Relaxed structures from a DFT study of an adlayer of CHC on Al-terminated D023-ZrAl3(110)

They can include metastable forms and reference structures, such as a clean host or a free molecule. Learned potentials proposed many of the starting structures, and made any amorphous part.

A slab (Al66C34H17Zr18), relaxed in rev-vdW-DF2 with the first 48 atoms held:
135
Lattice="12.1265 0 0 -0.2084 12.1247 0 0 0 27.5" pbc="T T F"
Al 6.063 0 6
Al 0.993 1.01 6
Al 8.05 2.021 6
Al 2.979 3.031 6
Al 10.036 4.042 6
Al 4.966 5.052 6
Al -0.104 6.062 6
Al 6.952 7.073 6
Al 1.882 8.083 6
Al 8.938 9.094 6
Al 3.869 10.104 6
Al 10.925 11.114 6
Al 3.529 0.505 7.417
Zr 10.662 1.439 7.417
Zr 5.437 2.602 7.417
Al 0.444 3.537 7.417
Al 7.502 4.546 7.417
Zr 2.508 5.481 7.417
Zr 9.41 6.644 7.417
Al 4.416 7.579 7.417
Al 11.474 8.588 7.417
Zr 6.481 9.523 7.417
Zr 1.256 10.685 7.417
Al 8.389 11.62 7.417
Al 6.063 0 8.834
Al 0.993 1.01 8.834
Al 8.05 2.021 8.834
Al 2.979 3.031 8.834
Al 10.036 4.042 8.834
Al 4.966 5.052 8.834
Al -0.104 6.062 8.834
Al 6.952 7.073 8.834
Al 1.882 8.083 8.834
Al 8.938 9.094 8.834
Al 3.869 10.104 8.834
Al 10.925 11.114 8.834
Zr 3.451 0.581 10.25
Al 10.584 1.516 10.25
Al 5.515 2.525 10.25
Zr 0.522 3.46 10.25
Zr 7.423 4.623 10.25
Al 2.43 5.558 10.25
Al 9.488 6.567 10.25
Zr 4.495 7.502 10.25
Zr 11.396 8.665 10.25
Al 6.403 9.599 10.25
Al 1.334 10.608 10.25
Zr 8.467 11.543 10.25
Al 5.941 0.02 11.515
Al 7.938 2.061 11.504
Al 10.053 4.076 11.622
Al 4.999 5.002 11.622
Al 1.93 8.055 11.563
Al 8.944 9.103 11.599
Al 3.916 10.136 11.57
Al 2.977 3.085 11.674
Al 0.921 0.964 11.816
Al 6.872 7.058 11.792
Al 10.98 11.005 11.769
Al -0.052 6.001 12.065
Al 3.433 0.58 12.91
Zr 6.629 9.693 13.018
Zr 10.303 1.241 13.086
Al 7.758 4.355 13.111
Zr 9.294 6.772 13.127
Al 4.496 7.926 13.098
Zr 1.482 10.539 13.074
Zr 5.448 2.587 13.238
Al 0.543 3.434 13.205
Zr 2.733 5.665 13.184
Al 11.463 8.652 13.174
Al 7.616 0.294 13.438
C 9.647 3.538 13.684
C 11.008 3.09 14.185
C 0.673 5.389 14.18
Al 4.397 10.416 14.518
C 4.013 1.361 14.63
C 0.889 8.89 14.563
Al 0.249 0.018 14.747
C 6.476 4.063 14.695
C 1.587 4.327 14.734
C 3.934 6.703 14.67
C 10.091 8.352 14.703
C 6.36 11.2 14.72
Al 10.831 5.061 14.814
C 10.198 11.954 14.864
C 3.327 12.062 14.861
Al 7.005 6.11 14.967
C 9.233 0.617 15.059
H 11.136 2.706 15.216
Al 4.649 4.822 15.162
Al 2.647 8.17 15.236
Al 8.201 8.579 15.227
Al 8.751 2.577 15.256
Al 2.635 2.672 15.266
Al 0.311 7.072 15.266
C 0.504 10.173 15.301
C 6.817 2.805 15.428
C 10.457 7.037 15.354
C 6.939 10.051 15.375
Al 5.765 0.812 15.511
C 5.153 6.764 15.456
Al 10.603 10.119 15.633
H 8.463 0.136 15.693
H 2.591 11.923 15.661
H 1.583 4.42 15.843
C 1.232 1.496 16.153
H 1.155 10.381 16.175
H 9.915 6.839 16.293
H 6.38 2.804 16.447
H 5.168 7.368 16.374
C 3.633 9.384 16.383
H 6.505 9.758 16.35
C 10.062 4.233 16.514
C 3.679 3.671 16.667
C 7.797 7.282 16.689
C 0.374 0.934 16.851
C 1.474 6.952 16.857
C 9.461 3.46 17.273
C 4.224 10.018 17.255
C 4.359 4.423 17.384
H 11.804 0.476 17.54
C 5.867 0.709 17.462
C 7.531 6.376 17.483
C 10.152 10.13 17.532
C 2.03 6.925 17.95
H 4.74 10.65 17.959
H 9.011 2.9 18.077
H 4.86 4.982 18.154
H 7.38 5.604 18.213
C 6.052 0.711 18.67
C 9.875 10.19 18.722
H 2.527 6.928 18.9
H 6.196 0.704 19.733
H 9.623 10.219 19.763

A slab (Al66C34H17Zr18), relaxed in rev-vdW-DF2 with the first 48 atoms held:
135
Lattice="12.1265 0 0 -0.2084 12.1247 0 0 0 27.5" pbc="T T F"
Al 6.063 0 6
Al 0.993 1.01 6
Al 8.05 2.021 6
Al 2.979 3.031 6
Al 10.036 4.042 6
Al 4.966 5.052 6
Al -0.104 6.062 6
Al 6.952 7.073 6
Al 1.882 8.083 6
Al 8.938 9.094 6
Al 3.869 10.104 6
Al 10.925 11.114 6
Al 3.529 0.505 7.417
Zr 10.662 1.439 7.417
Zr 5.437 2.602 7.417
Al 0.444 3.537 7.417
Al 7.502 4.546 7.417
Zr 2.508 5.481 7.417
Zr 9.41 6.644 7.417
Al 4.416 7.579 7.417
Al 11.474 8.588 7.417
Zr 6.481 9.523 7.417
Zr 1.256 10.685 7.417
Al 8.389 11.62 7.417
Al 6.063 0 8.834
Al 0.993 1.01 8.834
Al 8.05 2.021 8.834
Al 2.979 3.031 8.834
Al 10.036 4.042 8.834
Al 4.966 5.052 8.834
Al -0.104 6.062 8.834
Al 6.952 7.073 8.834
Al 1.882 8.083 8.834
Al 8.938 9.094 8.834
Al 3.869 10.104 8.834
Al 10.925 11.114 8.834
Zr 3.451 0.581 10.25
Al 10.584 1.516 10.25
Al 5.515 2.525 10.25
Zr 0.522 3.46 10.25
Zr 7.423 4.623 10.25
Al 2.43 5.558 10.25
Al 9.488 6.567 10.25
Zr 4.495 7.502 10.25
Zr 11.396 8.665 10.25
Al 6.403 9.599 10.25
Al 1.334 10.608 10.25
Zr 8.467 11.543 10.25
Al 7.95 2.061 11.522
Al 1.905 8.052 11.54
Al 5.935 0.017 11.551
Al 10.08 4.056 11.613
Al 3.922 10.132 11.604
Al 4.969 5.016 11.654
Al -0.102 6.115 11.713
Al 6.963 7.025 11.714
Al 8.941 9.099 11.667
Al 0.937 0.984 11.842
Al 2.92 3.076 11.819
Al 10.975 11.006 11.799
Al 4.383 7.841 12.944
Al 3.406 0.619 13.039
Zr 1.48 10.509 13.018
Zr 10.361 1.299 13.092
Al 0.572 3.638 13.136
Al 7.765 4.373 13.086
Zr 9.438 6.668 13.127
Al 11.585 8.576 13.145
Zr 6.551 9.509 13.074
Zr 5.499 2.629 13.206
Zr 2.639 5.638 13.206
Al 7.707 0.203 13.393
C 9.722 3.609 13.679
C 11.106 3.125 14.174
Al 4.46 10.615 14.539
C 6.369 4.217 14.644
C 4.007 6.768 14.57
C 1.025 8.88 14.554
Al 0.314 0.015 14.721
C 4.061 1.592 14.702
C 0.984 5.218 14.669
C 5.383 7.347 14.733
C 10.225 8.287 14.656
C 6.503 11.146 14.706
Al 6.997 6.179 14.806
C 10.244 11.965 14.847
C 9.29 0.645 15.049
Al 2.366 2.572 15.045
Al 11.07 4.987 14.997
C 3.817 0.187 15.094
Al 8.746 2.635 15.196
H 11.203 2.674 15.182
Al 4.411 4.847 15.227
Al 8.379 8.607 15.216
C 2.09 4.483 15.347
C 10.58 6.976 15.344
Al 0.417 7.07 15.259
C 0.595 10.167 15.265
Al 5.888 0.859 15.45
C 6.82 2.994 15.371
Al 2.736 8.102 15.412
C 7.147 10.072 15.399
H 5.48 8.074 15.553
Al 10.697 10.101 15.589
H 8.55 0.192 15.736
H 2.828 12.106 15.842
H 1.236 10.413 16.136
C 1.198 1.385 16.187
H 10.002 6.788 16.266
C 3.787 9.495 16.281
H 6.629 9.72 16.316
H 6.359 2.932 16.379
H 2.309 4.875 16.36
C 7.824 7.237 16.549
C 10.127 4.16 16.585
C 0.362 0.833 16.918
C 1.7 7.289 16.951
C 4.555 4.498 17.143
C 4.363 10.198 17.113
C 7.303 6.34 17.22
C 9.422 3.412 17.275
C 6.288 0.74 17.361
C 10.271 9.995 17.493
H 11.802 0.369 17.611
H 6.811 5.588 17.815
C 0.798 7.085 17.763
H 4.877 10.857 17.797
H 8.851 2.869 18.011
C 4.596 4.183 18.324
C 6.67 0.639 18.519
H 0.03 6.91 18.494
C 10.018 9.949 18.689
H 4.613 3.902 19.359
H 6.993 0.538 19.537
H 9.779 9.898 19.733

A slab (Al66C34H17Zr18), relaxed in rev-vdW-DF2 with the first 48 atoms held:
135
Lattice="12.1265 0 0 -0.2084 12.1247 0 0 0 27.5" pbc="T T F"
Al 6.063 0 6
Al 0.993 1.01 6
Al 8.05 2.021 6
Al 2.979 3.031 6
Al 10.036 4.042 6
Al 4.966 5.052 6
Al -0.104 6.062 6
Al 6.952 7.073 6
Al 1.882 8.083 6
Al 8.938 9.094 6
Al 3.869 10.104 6
Al 10.925 11.114 6
Al 3.529 0.505 7.417
Zr 10.662 1.439 7.417
Zr 5.437 2.602 7.417
Al 0.444 3.537 7.417
Al 7.502 4.546 7.417
Zr 2.508 5.481 7.417
Zr 9.41 6.644 7.417
Al 4.416 7.579 7.417
Al 11.474 8.588 7.417
Zr 6.481 9.523 7.417
Zr 1.256 10.685 7.417
Al 8.389 11.62 7.417
Al 6.063 0 8.834
Al 0.993 1.01 8.834
Al 8.05 2.021 8.834
Al 2.979 3.031 8.834
Al 10.036 4.042 8.834
Al 4.966 5.052 8.834
Al -0.104 6.062 8.834
Al 6.952 7.073 8.834
Al 1.882 8.083 8.834
Al 8.938 9.094 8.834
Al 3.869 10.104 8.834
Al 10.925 11.114 8.834
Zr 3.451 0.581 10.25
Al 10.584 1.516 10.25
Al 5.515 2.525 10.25
Zr 0.522 3.46 10.25
Zr 7.423 4.623 10.25
Al 2.43 5.558 10.25
Al 9.488 6.567 10.25
Zr 4.495 7.502 10.25
Zr 11.396 8.665 10.25
Al 6.403 9.599 10.25
Al 1.334 10.608 10.25
Zr 8.467 11.543 10.25
Al 5.942 0.025 11.522
Al 7.942 2.062 11.506
Al 10.049 4.05 11.626
Al 1.95 8.072 11.576
Al 8.967 9.051 11.609
Al 3.925 10.147 11.562
Al 4.98 5 11.652
Al -0.095 6.138 11.709
Al 0.905 0.989 11.803
Al 2.937 3.11 11.758
Al 6.902 7.034 11.829
Al 10.971 10.988 11.816
Al 3.367 0.679 12.957
Zr 6.669 9.688 13.006
Zr 10.323 1.276 13.088
Al 0.525 3.718 13.099
Al 7.704 4.356 13.106
Al 4.496 7.937 13.081
Zr 1.512 10.571 13.087
Zr 5.458 2.551 13.237
Zr 2.682 5.674 13.231
Zr 9.398 6.617 13.151
Al 11.552 8.561 13.158
Al 7.637 0.287 13.419
C 9.707 3.584 13.696
C 11.101 3.089 14.153
C 0.96 8.889 14.547
Al 4.459 10.402 14.483
C 0.998 5.098 14.641
C 4.054 1.257 14.743
C 6.38 4.036 14.69
C 3.934 6.755 14.664
C 10.159 8.228 14.664
C 6.404 11.161 14.71
C 10.189 11.917 14.828
C 3.254 11.95 14.783
Al 0.032 12.113 14.761
C 9.248 0.614 15.03
Al 11.074 4.942 15.013
Al 6.899 6.024 15.023
Al 8.243 8.466 15.137
Al 8.77 2.592 15.22
H 11.24 2.67 15.171
C 2.147 4.407 15.314
Al 4.464 4.745 15.319
C 10.616 6.942 15.338
Al 0.488 6.996 15.265
Al 2.72 8.239 15.284
C 7.04 10.011 15.318
C 0.494 10.135 15.292
C 6.829 2.8 15.412
Al 5.871 0.809 15.537
C 5.084 6.67 15.543
Al 2.701 2.503 15.573
Al 10.589 10.054 15.572
H 2.561 11.774 15.612
H 8.491 0.176 15.709
H 1.113 10.352 16.189
C 1.214 1.355 16.289
H 2.345 4.896 16.294
H 10.071 6.743 16.28
H 6.425 2.793 16.447
C 3.763 9.458 16.398
H 6.727 9.764 16.351
H 5.092 7.254 16.476
C 10.138 4.093 16.598
C 7.854 7.197 16.629
C 0.281 0.815 16.905
C 1.592 7.127 16.918
C 4.208 3.573 16.951
C 9.467 3.322 17.296
C 4.402 9.977 17.31
C 7.537 6.288 17.405
H 11.652 0.364 17.535
C 6.243 0.581 17.452
C 10.096 10.061 17.464
C 3.879 2.885 17.915
H 8.938 2.746 18.039
C 2.141 7.121 18.015
H 4.975 10.511 18.047
H 7.283 5.542 18.135
C 6.671 0.449 18.59
C 9.805 10.106 18.651
H 3.654 2.262 18.761
H 2.639 7.139 18.966
H 7.04 0.316 19.589
H 9.545 10.116 19.691

A slab (Al66C34H17Zr18), relaxed in rev-vdW-DF2 with the first 48 atoms held:
135
Lattice="12.1265 0 0 -0.2084 12.1247 0 0 0 27.5" pbc="T T F"
Al 6.063 0 6
Al 0.993 1.01 6
Al 8.05 2.021 6
Al 2.979 3.031 6
Al 10.036 4.042 6
Al 4.966 5.052 6
Al -0.104 6.062 6
Al 6.952 7.073 6
Al 1.882 8.083 6
Al 8.938 9.094 6
Al 3.869 10.104 6
Al 10.925 11.114 6
Al 3.529 0.505 7.417
Zr 10.662 1.439 7.417
Zr 5.437 2.602 7.417
Al 0.444 3.537 7.417
Al 7.502 4.546 7.417
Zr 2.508 5.481 7.417
Zr 9.41 6.644 7.417
Al 4.416 7.579 7.417
Al 11.474 8.588 7.417
Zr 6.481 9.523 7.417
Zr 1.256 10.685 7.417
Al 8.389 11.62 7.417
Al 6.063 0 8.834
Al 0.993 1.01 8.834
Al 8.05 2.021 8.834
Al 2.979 3.031 8.834
Al 10.036 4.042 8.834
Al 4.966 5.052 8.834
Al -0.104 6.062 8.834
Al 6.952 7.073 8.834
Al 1.882 8.083 8.834
Al 8.938 9.094 8.834
Al 3.869 10.104 8.834
Al 10.925 11.114 8.834
Zr 3.451 0.581 10.25
Al 10.584 1.516 10.25
Al 5.515 2.525 10.25
Zr 0.522 3.46 10.25
Zr 7.423 4.623 10.25
Al 2.43 5.558 10.25
Al 9.488 6.567 10.25
Zr 4.495 7.502 10.25
Zr 11.396 8.665 10.25
Al 6.403 9.599 10.25
Al 1.334 10.608 10.25
Zr 8.467 11.543 10.25
Al 5.939 0.019 11.531
Al 7.947 2.065 11.5
Al 10.08 4.056 11.615
Al 1.937 8.056 11.56
Al 8.964 9.068 11.624
Al 3.924 10.119 11.601
Al 4.973 5.01 11.659
Al -0.096 6.113 11.708
Al 2.91 3.063 11.824
Al 6.951 7.04 11.756
Al 10.968 10.996 11.806
Al 0.942 0.989 11.867
Al 3.431 0.576 12.995
Al 4.547 7.83 13.046
Zr 6.642 9.661 13.025
Zr 1.474 10.502 13.035
Zr 10.332 1.291 13.083
Al 0.564 3.636 13.135
Al 7.762 4.334 13.085
Zr 9.415 6.639 13.136
Zr 5.481 2.598 13.222
Zr 2.641 5.633 13.193
Al 11.565 8.543 13.154
Al 7.657 0.292 13.409
C 9.717 3.607 13.692
C 11.099 3.098 14.166
Al 4.462 10.503 14.511
C 0.97 5.18 14.642
C 3.923 6.745 14.627
C 0.965 8.871 14.55
C 4.066 1.477 14.691
C 6.4 4.123 14.663
C 10.187 8.261 14.663
C 6.476 11.181 14.711
Al 0.064 12.117 14.719
C 10.208 11.947 14.827
Al 7.005 6.08 14.873
C 3.739 0.058 15.015
C 9.271 0.64 15.044
Al 2.392 2.524 15.008
Al 11.057 4.971 14.988
C 5.273 7.061 15.02
Al 8.765 2.623 15.222
H 11.211 2.665 15.181
Al 4.464 4.832 15.226
Al 8.308 8.54 15.166
C 2.071 4.438 15.319
Al 0.437 7.034 15.314
Al 2.692 8.192 15.323
C 0.534 10.151 15.271
C 6.825 2.892 15.393
C 10.58 6.968 15.354
C 7.098 10.058 15.356
Al 5.849 0.825 15.502
Al 10.632 10.084 15.581
H 8.521 0.198 15.729
H 5.401 7.836 15.794
H 2.758 11.994 15.774
C 1.194 1.365 16.156
H 1.169 10.389 16.15
H 2.295 4.824 16.331
H 10.008 6.775 16.279
C 3.764 9.457 16.33
H 6.374 2.865 16.408
H 6.72 9.791 16.363
C 10.123 4.14 16.583
C 7.819 7.225 16.578
C 0.353 0.838 16.9
C 1.578 7.159 16.947
C 4.55 4.437 17.137
C 4.361 10.085 17.205
C 9.431 3.396 17.29
C 7.347 6.324 17.28
C 6.162 0.686 17.427
C 10.151 10.056 17.472
H 11.786 0.392 17.598
H 6.902 5.571 17.907
H 4.892 10.703 17.911
H 8.88 2.856 18.043
C 2.1 7.126 18.057
C 4.592 4.064 18.301
C 6.525 0.602 18.592
C 9.849 10.071 18.657
H 2.588 7.101 19.012
H 4.609 3.721 19.316
H 6.83 0.52 19.616
H 9.577 10.059 19.694

A slab (Al66C36H18Zr18), relaxed in rev-vdW-DF2 with the first 48 atoms held:
138
Lattice="12.1265 0 0 -0.2084 12.1247 0 0 0 27.5" pbc="T T F"
Al 6.063 0 6
Al 0.993 1.01 6
Al 8.05 2.021 6
Al 2.979 3.031 6
Al 10.036 4.042 6
Al 4.966 5.052 6
Al -0.104 6.062 6
Al 6.952 7.073 6
Al 1.882 8.083 6
Al 8.938 9.094 6
Al 3.869 10.104 6
Al 10.925 11.114 6
Al 3.529 0.505 7.417
Zr 10.662 1.439 7.417
Zr 5.437 2.602 7.417
Al 0.444 3.537 7.417
Al 7.502 4.546 7.417
Zr 2.508 5.481 7.417
Zr 9.41 6.644 7.417
Al 4.416 7.579 7.417
Al 11.474 8.588 7.417
Zr 6.481 9.523 7.417
Zr 1.256 10.685 7.417
Al 8.389 11.62 7.417
Al 6.063 0 8.834
Al 0.993 1.01 8.834
Al 8.05 2.021 8.834
Al 2.979 3.031 8.834
Al 10.036 4.042 8.834
Al 4.966 5.052 8.834
Al -0.104 6.062 8.834
Al 6.952 7.073 8.834
Al 1.882 8.083 8.834
Al 8.938 9.094 8.834
Al 3.869 10.104 8.834
Al 10.925 11.114 8.834
Zr 3.451 0.581 10.25
Al 10.584 1.516 10.25
Al 5.515 2.525 10.25
Zr 0.522 3.46 10.25
Zr 7.423 4.623 10.25
Al 2.43 5.558 10.25
Al 9.488 6.567 10.25
Zr 4.495 7.502 10.25
Zr 11.396 8.665 10.25
Al 6.403 9.599 10.25
Al 1.334 10.608 10.25
Zr 8.467 11.543 10.25
Al 10.113 4.042 11.515
Al 8.021 1.928 11.551
Al -0.099 6.016 11.599
Al 1.92 8.065 11.585
Al 3.88 10.062 11.576
Al 11.009 11.223 11.617
Al 5.872 12.087 11.598
Al 3.04 3.081 11.73
Al 7.02 7.127 11.716
Al 1.036 1.13 12.032
Al 5.071 5.164 11.986
Al 9.068 9.189 11.97
Zr 5.492 2.452 13.016
Zr 1.248 10.485 13.023
Al 8.608 11.709 13.03
Al 3.762 0.242 13.122
Zr 10.587 1.664 13.144
Al 0.722 3.638 13.114
Zr 2.535 5.571 13.087
Zr 9.447 6.439 13.06
Al 4.617 7.696 13.061
Zr 6.537 9.588 13.121
Al 7.928 4.043 13.161
Al 11.765 8.179 13.215
C 4.66 5.849 13.975
C 8.784 9.877 14.028
C 0.599 1.76 14.054
Al 10.921 10.606 14.448
Al 6.402 0.089 14.485
Al 2.134 8.145 14.542
C 2.564 11.45 14.542
C 6.748 3.406 14.631
Al 10.314 4.144 14.629
C 3.752 6.802 14.629
C 7.733 10.778 14.604
C 10.146 0.11 14.687
C 11.903 2.805 14.667
C 10.588 7.387 14.652
Al 4.354 10.188 14.823
C 6.476 2.013 15.128
C 2.403 10.099 15.117
C 10.764 6.05 15.187
Al 8.404 2.324 15.294
Al 5.814 4.982 15.265
Al 0.644 5.751 15.312
Al 1.704 0.78 15.363
Al 9.444 8.717 15.487
C 9.842 1.046 15.583
Al 2.824 4.006 15.562
H 3.817 6.91 15.726
H 7.843 11.012 15.675
H 11.966 2.899 15.763
Al 6.308 8.267 15.843
H 5.832 1.946 16.015
C 3.09 2.054 16.145
H 1.899 10.047 16.095
H 10.26 5.909 16.163
C 7.027 6.293 16.167
C 5.347 11.62 16.206
C 1.381 7.613 16.295
C 10.9 9.868 16.375
H 10.484 1.184 16.471
C 9.468 3.776 16.472
C 4.462 4.732 16.762
C 1.011 4.52 16.861
C 8.11 8.968 16.93
C 0.832 0.491 17.103
C 3.877 1.967 17.095
C 7.884 6.249 17.059
C 4.721 11.307 17.22
C 0.861 7.222 17.339
C 4.933 8.284 17.271
C 8.816 3.381 17.443
C 11.368 9.884 17.51
C 1.195 3.783 17.831
H 8.625 6.269 17.835
H 4.562 1.917 17.918
C 4.162 5.014 17.923
C 7.538 9.333 17.957
C 4.069 8.271 18.137
H 4.165 10.983 18.077
C 0.348 0.548 18.226
H 0.405 6.88 18.247
H 8.281 3.089 18.328
H 11.798 9.893 18.491
H 1.342 3.048 18.599
H 6.997 9.643 18.829
H 3.87 5.284 18.92
H 3.271 8.255 18.852
H 11.999 0.566 19.187

A slab (Al66C36H18Zr18), relaxed in rev-vdW-DF2 with the first 48 atoms held:
138
Lattice="12.1265 0 0 -0.2084 12.1247 0 0 0 27.5" pbc="T T F"
Al 6.063 0 6
Al 0.993 1.01 6
Al 8.05 2.021 6
Al 2.979 3.031 6
Al 10.036 4.042 6
Al 4.966 5.052 6
Al -0.104 6.062 6
Al 6.952 7.073 6
Al 1.882 8.083 6
Al 8.938 9.094 6
Al 3.869 10.104 6
Al 10.925 11.114 6
Al 3.529 0.505 7.417
Zr 10.662 1.439 7.417
Zr 5.437 2.602 7.417
Al 0.444 3.537 7.417
Al 7.502 4.546 7.417
Zr 2.508 5.481 7.417
Zr 9.41 6.644 7.417
Al 4.416 7.579 7.417
Al 11.474 8.588 7.417
Zr 6.481 9.523 7.417
Zr 1.256 10.685 7.417
Al 8.389 11.62 7.417
Al 6.063 0 8.834
Al 0.993 1.01 8.834
Al 8.05 2.021 8.834
Al 2.979 3.031 8.834
Al 10.036 4.042 8.834
Al 4.966 5.052 8.834
Al -0.104 6.062 8.834
Al 6.952 7.073 8.834
Al 1.882 8.083 8.834
Al 8.938 9.094 8.834
Al 3.869 10.104 8.834
Al 10.925 11.114 8.834
Zr 3.451 0.581 10.25
Al 10.584 1.516 10.25
Al 5.515 2.525 10.25
Zr 0.522 3.46 10.25
Zr 7.423 4.623 10.25
Al 2.43 5.558 10.25
Al 9.488 6.567 10.25
Zr 4.495 7.502 10.25
Zr 11.396 8.665 10.25
Al 6.403 9.599 10.25
Al 1.334 10.608 10.25
Zr 8.467 11.543 10.25
Al 10.033 4.037 11.405
Al 1.879 8.078 11.405
Al 5.852 12.12 11.405
Al 8.046 1.958 11.497
Al 12.018 6 11.497
Al 3.864 10.041 11.497
Al 3.083 3.097 11.764
Al 7.056 7.138 11.764
Al 11.028 11.18 11.764
Al 1.089 1.101 12.161
Al 5.062 5.143 12.161
Al 9.034 9.184 12.161
Zr 5.638 2.226 13.021
Zr 9.611 6.268 13.021
Zr 1.457 10.31 13.021
Zr 10.532 1.86 13.08
Zr 2.378 5.901 13.08
Zr 6.351 9.943 13.08
Al 3.892 0.021 13.206
Al 0.682 3.776 13.226
Al 7.865 4.062 13.206
Al 4.654 7.818 13.226
Al 11.838 8.104 13.206
Al 8.627 11.859 13.226
C 0.353 1.561 14.285
Al 3.493 3.68 14.274
C 4.326 5.602 14.285
Al 7.466 7.722 14.274
C 8.298 9.644 14.285
Al 11.438 11.764 14.274
C 6.609 3.378 14.626
C 10.581 7.42 14.626
C 2.427 11.461 14.626
C 11.833 2.852 14.705
C 3.679 6.894 14.705
C 7.651 10.936 14.705
Al 6.166 0.063 14.832
Al 10.139 4.104 14.831
Al 1.985 8.146 14.831
C 6.686 2.048 15.239
C 10.659 6.089 15.238
C 2.505 10.131 15.238
Al 1.839 0.906 15.516
Al 5.811 4.948 15.516
Al 9.784 8.989 15.516
Al 8.689 1.727 15.564
Al 0.535 5.769 15.563
Al 4.507 9.81 15.563
C 3.156 2.522 15.813
H 11.94 3.073 15.785
C 7.129 6.563 15.812
H 3.786 7.115 15.785
C 11.102 10.605 15.812
H 7.759 11.156 15.786
H 6.116 2.001 16.19
H 10.089 6.042 16.19
H 1.935 10.083 16.19
C 9.324 3.658 16.555
C 1.171 7.699 16.555
C 5.143 11.741 16.555
C 3.481 2.279 16.98
C 7.456 6.32 16.979
C 11.428 10.361 16.979
C 8.901 0.543 17.107
C 0.746 4.585 17.107
C 4.719 8.626 17.106
C 1.309 0.491 17.368
C 5.284 4.532 17.369
C 9.256 8.574 17.369
C 8.746 3.316 17.584
C 0.592 7.359 17.585
C 4.563 11.399 17.584
H 3.706 2.006 17.991
H 7.683 6.046 17.99
H 11.655 10.087 17.99
C 0.718 3.874 18.101
C 4.694 7.914 18.1
C 8.666 11.956 18.1
H 8.238 3 18.475
H 0.085 7.042 18.476
H 4.054 11.083 18.474
C 1.082 0.301 18.555
C 5.059 4.34 18.556
C 9.03 8.382 18.556
H 0.697 3.197 18.932
H 4.676 7.236 18.929
H 8.648 11.278 18.93
H 0.845 0.137 19.589
H 4.824 4.175 19.59
H 8.795 8.217 19.589

A slab (Al66C36H18Zr18), relaxed in rev-vdW-DF2 with the first 48 atoms held:
138
Lattice="12.1265 0 0 -0.2084 12.1247 0 0 0 27.5" pbc="T T F"
Al 6.063 0 6
Al 0.993 1.01 6
Al 8.05 2.021 6
Al 2.979 3.031 6
Al 10.036 4.042 6
Al 4.966 5.052 6
Al -0.104 6.062 6
Al 6.952 7.073 6
Al 1.882 8.083 6
Al 8.938 9.094 6
Al 3.869 10.104 6
Al 10.925 11.114 6
Al 3.529 0.505 7.417
Zr 10.662 1.439 7.417
Zr 5.437 2.602 7.417
Al 0.444 3.537 7.417
Al 7.502 4.546 7.417
Zr 2.508 5.481 7.417
Zr 9.41 6.644 7.417
Al 4.416 7.579 7.417
Al 11.474 8.588 7.417
Zr 6.481 9.523 7.417
Zr 1.256 10.685 7.417
Al 8.389 11.62 7.417
Al 6.063 0 8.834
Al 0.993 1.01 8.834
Al 8.05 2.021 8.834
Al 2.979 3.031 8.834
Al 10.036 4.042 8.834
Al 4.966 5.052 8.834
Al -0.104 6.062 8.834
Al 6.952 7.073 8.834
Al 1.882 8.083 8.834
Al 8.938 9.094 8.834
Al 3.869 10.104 8.834
Al 10.925 11.114 8.834
Zr 3.451 0.581 10.25
Al 10.584 1.516 10.25
Al 5.515 2.525 10.25
Zr 0.522 3.46 10.25
Zr 7.423 4.623 10.25
Al 2.43 5.558 10.25
Al 9.488 6.567 10.25
Zr 4.495 7.502 10.25
Zr 11.396 8.665 10.25
Al 6.403 9.599 10.25
Al 1.334 10.608 10.25
Zr 8.467 11.543 10.25
Al 1.931 8.044 11.52
Al 8.057 1.968 11.58
Al 3.026 3.118 11.613
Al 10.071 4.01 11.582
Al 12.009 6.013 11.552
Al 3.866 10.044 11.626
Al 5.868 12.103 11.607
Al 7.05 7.14 11.706
Al 10.982 11.183 11.732
Al 1.11 1.102 11.99
Al 5.083 5.152 12.027
Al 9.054 9.21 12.008
Al 0.503 3.687 12.963
Zr 1.284 10.491 13.03
Zr 10.728 1.54 13.138
Zr 5.388 2.414 13.051
Al 7.775 4.221 13.126
Zr 2.513 5.501 13.11
Zr 9.479 6.468 13.061
Al 4.77 7.585 13.113
Al 11.797 8.183 13.124
Zr 6.514 9.609 13.102
Al 8.61 11.751 13.059
Al 3.78 0.1 13.295
C 8.647 9.903 14.011
C 0.852 1.893 14.056
C 4.663 5.77 14.114
Al 2.266 8.143 14.173
Al 2.782 2.751 14.374
C 6.746 3.338 14.547
Al 10.36 4.161 14.519
Al 6.297 0.043 14.557
C 11.915 2.804 14.611
C 3.776 6.793 14.647
C 10.723 7.453 14.62
C 7.742 10.882 14.628
C 2.391 11.342 14.703
Al 8.546 2.112 14.846
C 6.599 1.982 15.119
C 10.76 6.07 15.142
C 2.097 4.623 15.191
Al 0.612 6.164 15.209
C 2.534 9.94 15.151
Al 9.748 8.974 15.313
Al 4.549 9.754 15.306
Al 5.795 4.827 15.421
Al 1.541 0.649 15.464
Al 6.783 8.091 15.577
H 11.997 3.012 15.69
H 3.679 6.873 15.738
H 7.805 11.005 15.724
Al 10.435 0.292 15.866
C 7.234 6.148 16.021
H 6.097 1.938 16.101
H 10.239 5.957 16.108
H 1.998 9.719 16.094
C 3.046 1.898 16.216
C 9.504 3.584 16.235
C 10.913 10.575 16.156
C 5.319 11.606 16.301
C 1.906 4.469 16.418
C 11.601 9.642 16.573
C 4.971 8.487 16.824
C 8.402 8.846 16.808
C 0.228 0.844 16.93
C 8.076 6.094 16.927
C 1.214 7.013 16.895
H 0.088 8.829 16.945
C 8.843 3.308 17.237
C 9.057 0.324 17.291
C 3.579 1.783 17.319
C 5.17 4.437 17.256
C 4.768 11.169 17.313
H 1.859 4.266 17.47
H 8.801 6.088 17.719
C 5.21 7.694 17.737
C 1.679 7.497 17.92
C 8.002 9.158 17.929
C 11.733 1.134 17.952
C 8.186 0.299 18.15
H 8.238 3.046 18.083
H 4.284 10.81 18.201
H 4.064 1.661 18.265
H 5.391 6.907 18.446
C 4.949 4.314 18.453
H 11.164 1.371 18.829
H 2.098 7.92 18.812
H 7.385 0.283 18.862
H 7.62 9.443 18.89
H 4.71 4.194 19.492
